Relaxed structures from a DFT study of the reaction CH3* + H* → CH2* + H2(g) (elimination from an adsorbed fragment; the group's H leaves with the other site's H) at two neighbouring top atoms (In-CH3 and In-H) on otherwise H-covered InN(0001)

They can include metastable forms and reference structures, such as a clean host or a free molecule. Learned potentials proposed many of the starting structures, and made any amorphous part.

A slab (B3CF9H20In48N48), relaxed in r2SCAN+rVV10 with the first 45 atoms held:
129
Lattice="12.2549 0 0 -6.1275 10.6131 0 0 0 30" pbc="T T F"
F 3.507 1.156 6
F 9.5 2.459 6
F -0.753 3.46 6
F -2.62 4.693 6
F 3.373 5.997 6
F 5.375 6.998 6
F 3.507 8.231 6
F -2.754 9.535 6
F -0.753 10.536 6
B 4.085 0 6.457
B -2.042 3.538 6.457
B 4.085 7.075 6.457
H 10.213 0 6.987
H 1.021 1.769 6.987
H 7.149 1.769 6.987
H 4.085 3.538 6.987
H 1.021 5.307 6.987
H 7.149 5.307 6.987
H -2.043 7.075 6.987
H -5.106 8.844 6.987
H 1.021 8.844 6.987
N 4.085 0 7.997
N 10.213 0 7.997
N 1.021 1.769 7.997
N 7.149 1.769 7.997
N -2.042 3.538 7.997
N 4.085 3.538 7.997
N 1.021 5.307 7.997
N 7.149 5.307 7.997
N -2.043 7.075 7.997
N 4.085 7.075 7.997
N -5.106 8.844 7.997
N 1.021 8.844 7.997
In 2.042 0 8.685
In 8.17 0 8.685
In -1.021 1.769 8.685
In 5.106 1.769 8.685
In 2.042 3.538 8.685
In 8.17 3.538 8.685
In -1.021 5.307 8.685
In 5.106 5.307 8.685
In -4.085 7.075 8.685
In 2.042 7.075 8.685
In -1.021 8.844 8.685
In 5.106 8.844 8.685
N 2.039 0 10.846
N 8.17 0 10.826
N -1.019 1.766 10.847
N 5.107 1.772 10.847
N 2.043 3.538 10.826
N 8.166 3.537 10.847
N -1.02 5.31 10.847
N 5.108 5.304 10.846
N -4.085 7.075 10.826
N 2.039 7.075 10.846
N -1.019 8.842 10.847
N 5.108 8.847 10.846
In 10.21 0 11.547
In 1.023 1.771 11.547
In 7.149 1.766 11.547
In 4.082 3.538 11.548
In 1.022 5.304 11.547
In 7.15 5.309 11.547
In -2.045 7.076 11.547
In -5.105 8.842 11.547
In 1.023 8.846 11.547
In 4.085 0 11.556
In -2.043 3.538 11.555
In 4.085 7.075 11.556
N 4.085 0.001 13.74
N 10.2 0 13.693
N 1.028 1.779 13.693
N 7.154 1.758 13.693
N -2.042 3.538 13.74
N 4.073 3.538 13.695
N 1.027 5.296 13.693
N 7.155 5.317 13.693
N -2.055 7.076 13.693
N 4.085 7.076 13.74
N -5.1 8.834 13.693
N 1.027 8.855 13.693
In 2.009 0 14.393
In -1.004 1.739 14.392
In 5.123 1.799 14.397
In 8.136 3.538 14.392
In -1.004 5.336 14.393
In 5.123 5.277 14.396
In 2.009 7.075 14.393
In -1.004 8.815 14.393
In 5.123 8.874 14.393
In 8.17 0 14.454
In 2.043 3.538 14.457
In -4.085 7.075 14.454
N 2.004 -0.001 16.563
N 11.251 1.734 16.562
N 5.126 1.8 16.567
N 2.039 3.537 16.577
N 8.131 3.538 16.561
N -1.004 5.34 16.562
N 5.127 5.275 16.564
N -4.084 7.076 16.575
N 2.004 7.075 16.563
N -1.002 8.81 16.563
N 5.125 8.879 16.562
N 2.043 10.612 16.575
In 4.086 0 16.891
In -2.043 3.538 16.889
In 4.086 7.076 16.89
In 10.189 -0.001 17.405
In 7.161 1.749 17.401
In 1.031 1.788 17.401
In 4.062 3.539 17.423
In 1.032 5.286 17.401
In 7.16 5.327 17.4
In -2.065 7.075 17.404
In -5.095 8.825 17.404
In 1.032 8.864 17.404
H 10.235 0 19.134
H 1.002 1.741 19.132
H 7.152 1.79 19.132
H 1.003 5.331 19.132
H 7.146 5.285 19.132
H -2.02 7.077 19.134
H 1.01 8.826 19.134
H -5.117 8.863 19.134
C 4.104 3.557 19.59
H 5.134 3.499 19.94
H 3.537 2.711 19.979
H 3.646 4.475 19.958

A slab (B3CF9H18In48N48), relaxed in r2SCAN+rVV10 with the first 45 atoms held:
127
Lattice="12.2549 0 0 -6.1275 10.6131 0 0 0 30" pbc="T T F"
F 3.507 1.156 6
F 9.5 2.459 6
F -0.753 3.46 6
F -2.62 4.693 6
F 3.373 5.997 6
F 5.375 6.998 6
F 3.507 8.231 6
F -2.754 9.535 6
F -0.753 10.536 6
B 4.085 0 6.457
B -2.042 3.538 6.457
B 4.085 7.075 6.457
H 10.213 0 6.987
H 1.021 1.769 6.987
H 7.149 1.769 6.987
H 4.085 3.538 6.987
H 1.021 5.307 6.987
H 7.149 5.307 6.987
H -2.043 7.075 6.987
H -5.106 8.844 6.987
H 1.021 8.844 6.987
N 4.085 0 7.997
N 10.213 0 7.997
N 1.021 1.769 7.997
N 7.149 1.769 7.997
N -2.042 3.538 7.997
N 4.085 3.538 7.997
N 1.021 5.307 7.997
N 7.149 5.307 7.997
N -2.043 7.075 7.997
N 4.085 7.075 7.997
N -5.106 8.844 7.997
N 1.021 8.844 7.997
In 2.042 0 8.685
In 8.17 0 8.685
In -1.021 1.769 8.685
In 5.106 1.769 8.685
In 2.042 3.538 8.685
In 8.17 3.538 8.685
In -1.021 5.307 8.685
In 5.106 5.307 8.685
In -4.085 7.075 8.685
In 2.042 7.075 8.685
In -1.021 8.844 8.685
In 5.106 8.844 8.685
N 8.179 0.004 10.83
N 5.115 1.767 10.843
N 11.228 1.764 10.843
N 2.041 3.541 10.827
N -1.038 5.307 10.843
N 5.114 5.309 10.843
N 2.05 7.089 10.843
N 8.162 7.069 10.83
N -1.016 8.835 10.846
N -4.088 10.604 10.843
N 8.169 3.543 10.854
N 5.102 8.848 10.854
In 1.015 1.763 11.527
In 7.157 1.768 11.55
In 4.093 3.54 11.527
In 1.01 5.325 11.509
In -2.054 7.077 11.549
In 7.145 8.837 11.55
In 1.026 8.854 11.549
In -2.04 10.61 11.546
In 10.215 0.003 11.571
In 10.214 3.53 11.571
In 7.145 5.306 11.571
In 4.091 7.07 11.572
N 0.998 5.347 13.639
N 10.219 0.011 13.728
N 1.026 1.765 13.665
N 7.165 1.761 13.696
N 4.086 3.532 13.665
N 7.137 5.306 13.728
N -2.072 7.081 13.697
N 7.147 8.826 13.696
N 1.032 8.873 13.697
N -2.039 10.607 13.724
N -2.028 3.519 13.767
N 4.095 7.054 13.767
In 2.023 3.571 14.325
In 5.124 1.79 14.375
In 8.146 3.532 14.412
In -1.013 5.343 14.387
In 2.007 7.086 14.387
In -1.004 8.815 14.393
In 5.123 8.863 14.412
In -4.113 10.608 14.375
In 8.179 0.009 14.47
In -0.965 1.737 14.453
In 5.106 5.242 14.453
In 8.157 7.072 14.47
N 1.977 3.651 16.392
N 5.134 1.794 16.535
N -4.122 10.601 16.535
N 8.199 0.024 16.597
N 8.157 3.534 16.584
N -1.037 5.365 16.553
N 1.999 7.118 16.553
N 8.134 7.062 16.597
N -1.003 8.812 16.565
N 5.116 8.854 16.585
N -0.905 1.744 16.669
N 5.069 5.193 16.669
In 4.083 0.004 16.893
In -2.013 3.535 16.913
In 4.072 7.048 16.913
In 1.014 5.319 17.333
In 7.151 1.758 17.403
In 1.194 1.86 17.4
In 3.92 3.433 17.4
In 7.15 5.301 17.434
In -2.086 7.087 17.406
In -5.098 8.837 17.403
In 1.033 8.888 17.406
In 4.09 10.609 17.434
C 2.714 2.375 18.949
H 7.064 1.817 19.134
H 1.023 5.301 19.071
H -2.043 7.098 19.137
H -5.103 8.943 19.134
H 1.006 8.856 19.137
H 10.271 -0.001 19.167
H 7.12 5.257 19.167
H 3.195 1.54 19.469
H 2.317 3.062 19.699

A slab (B3CF9H18In48N48), relaxed in r2SCAN+rVV10 with the first 45 atoms held:
127
Lattice="12.2549 0 0 -6.1275 10.6131 0 0 0 30" pbc="T T F"
F 3.507 1.156 6
F 9.5 2.459 6
F -0.753 3.46 6
F -2.62 4.693 6
F 3.373 5.997 6
F 5.375 6.998 6
F 3.507 8.231 6
F -2.754 9.535 6
F -0.753 10.536 6
B 4.085 0 6.457
B -2.042 3.538 6.457
B 4.085 7.075 6.457
H 10.213 0 6.987
H 1.021 1.769 6.987
H 7.149 1.769 6.987
H 4.085 3.538 6.987
H 1.021 5.307 6.987
H 7.149 5.307 6.987
H -2.043 7.075 6.987
H -5.106 8.844 6.987
H 1.021 8.844 6.987
N 4.085 0 7.997
N 10.213 0 7.997
N 1.021 1.769 7.997
N 7.149 1.769 7.997
N -2.042 3.538 7.997
N 4.085 3.538 7.997
N 1.021 5.307 7.997
N 7.149 5.307 7.997
N -2.043 7.075 7.997
N 4.085 7.075 7.997
N -5.106 8.844 7.997
N 1.021 8.844 7.997
In 2.042 0 8.685
In 8.17 0 8.685
In -1.021 1.769 8.685
In 5.106 1.769 8.685
In 2.042 3.538 8.685
In 8.17 3.538 8.685
In -1.021 5.307 8.685
In 5.106 5.307 8.685
In -4.085 7.075 8.685
In 2.042 7.075 8.685
In -1.021 8.844 8.685
In 5.106 8.844 8.685
N 5.116 1.774 10.836
N 2.036 3.535 10.833
N 8.168 3.553 10.843
N 5.11 5.312 10.843
N -4.079 7.072 10.833
N -1.014 8.829 10.832
N -4.101 10.612 10.843
N 2.044 10.596 10.822
N -1.02 1.767 10.858
N -1.026 5.325 10.851
N 2.043 7.086 10.854
N 5.106 8.836 10.85
In 7.168 1.765 11.519
In 4.09 3.543 11.525
In -2.043 3.551 11.548
In 1.019 5.317 11.534
In -2.038 10.602 11.507
In 4.08 10.601 11.541
In 1.024 1.765 11.567
In 7.143 5.315 11.562
In -2.045 7.093 11.581
In 4.084 7.068 11.58
In 1.007 8.846 11.574
In 7.148 8.834 11.55
N 7.198 1.75 13.646
N -2.035 10.597 13.65
N 1.032 1.765 13.742
N 4.088 3.531 13.663
N -2.042 3.564 13.74
N 1.021 5.322 13.681
N 7.131 5.316 13.717
N -2.051 7.117 13.735
N 7.155 8.816 13.696
N 0.985 8.86 13.726
N 4.075 10.589 13.692
N 4.085 7.053 13.778
In 5.14 1.75 14.318
In 11.21 1.743 14.337
In 8.125 3.532 14.383
In 2.067 3.577 14.375
In -1.002 5.368 14.397
In 1.996 7.097 14.409
In 5.131 8.857 14.412
In -4.048 10.565 14.372
In 5.109 5.239 14.455
In 8.166 7.064 14.477
In -1.042 8.886 14.517
In 2.038 10.607 14.452
N 5.235 1.769 16.387
N 2.049 3.576 16.531
N 8.152 3.557 16.55
N -4.078 10.563 16.532
N 11.213 1.747 16.558
N -0.993 5.382 16.572
N 1.981 7.087 16.581
N 8.149 7.057 16.604
N 5.119 8.841 16.584
N 2.076 10.593 16.574
N 5.064 5.193 16.668
N -1.075 8.935 16.677
In 1.056 1.758 16.879
In -2.041 3.589 16.882
In 4.062 7.042 16.921
In 7.163 1.749 17.33
In 4.096 0.172 17.398
In 4.084 3.334 17.399
In 1.029 5.304 17.404
In 7.15 5.303 17.43
In -2.074 7.133 17.43
In -5.092 8.825 17.405
In 0.995 8.891 17.421
In 4.058 10.58 17.416
C 3.753 1.754 18.936
H 10.348 0.059 19.138
H 7.171 1.804 19.066
H 1.075 5.195 19.136
H -5.102 8.934 19.136
H 7.108 5.24 19.162
H -2.044 7.005 19.159
H 1.088 8.824 19.153
H 2.786 1.749 19.45
H 4.542 1.756 19.691
